crystal, space group, theory, G-modulus [GPa], E-modulus [GPa]
RuIr₂ZnGa₂Ge₂, Pnn2, DFT (PBEsol), 84, 219
NaLiB2C2, P-6m2, DFT (r2SCAN), 112, 269
L21 Fe₂TaGa, -, DFT (r2SCAN), 99, 246
Ta₃C₂P, R3m, DFT (r2SCAN), 186, 459
PtAl₄, Cmmm, DFT (r2SCAN), 34, 94
OsTe3, Pnnm, r2SCAN+rVV10, 36, 93
LiSrAlSb₂, P3m1, DFT (r2SCAN), 26, 65
La₃AgIn₂Se₈, Cmc2₁, DFT (r2SCAN), 26, 68
Pb₄TeF₆, R3̄m, r2SCAN+rVV10, 23, 62
Ta₄CoSi, Cmme, DFT (r2SCAN), 122, 311
TaBP₂O₉, P2/c, DFT (r2SCAN), 48, 114
Cs2SnSiTe4, P21/c, r2SCAN+rVV10, 8, 20